DFT results

wurtzite GaN, Fe–Be defect pair (Fe_Ga–Be_Ga), in its lowest form at each charge by DFT-HSE06 (remark: its two charges lie on unlike sites or axes; it may have changed its form; not checked against measurements) → ε(+1/0) − E_VBM at ΔV/V = +1.5% (hydrostatic) 0.001 eV